Calculated properties

crystal  method  remark  ΔE_rxn (species adsorbed separately) [eV]
COOH* dissociation into CO* and OH* on the Al-terminated θ-CuAl₂(001) surface  r²SCAN+rVV10//rev-vdW-DF2  not checked against measurements  -0.81
the reaction NiCl* + H* → Ni* + HCl* on Ni(111)  rev-vdW-DF2  this method puts whole depositions too far uphill  1.70